Q: What does GGA-PBEsol give for the band of the Si-O stretch of OH bonded to Hf and Si (one mode per cell) at the reacting site after the step O-HfCl3* + iPrOH → O-HfCl2(OiPr)* + HCl (earlier: HfCl4 binds at O-H and loses Cl as HCl) on OH-terminated α-cristobalite SiO₂(101) with 4.9 single Si-OH groups per nm² (cell covering 1.6 square nanometres) (remark: such values missed their lab check in r2SCAN+rVV10; another conformer than in r2SCAN+rVV10; the product may have lower forms)?
A: The harm. freq. is 818 cm-1.

Task: estimate the rev-vdW-DF2 result for the band of the N-H stretch of weakly hydrogen-bonded NH bonded to two Si (2 modes per cell) at the reacting site before the step N-H* + SiCl4 → N-SiCl3* + HCl on β-Si₃N₄(0001) functionalized with NH₂ at 6.0/nm² and NH at 6.0/nm² (cell covering 1.5 square nanometres) (remark: such values missed their lab check in r2SCAN+rVV10).
Answer: intensity-weighted band centre (harmonic) 3260 cm-1